First-principles data

With B3LYP-D4/C-PCM with 12 explicit outer waters, we obtain for the aqueous species Pb(HO$_2$)$_3$⁻ (trigonal pyramidal, singlet, ligand bound by 3 O, protonated at O ×3; ligand, in any protonation state: peroxide) an avg. d(Pb–O_ligand) of 2.368 angstrom, a number of solute–H···OH₂ hydrogen bonds to the outer waters of 2 and a total number of HBs accepted from the outer solvating waters of 9.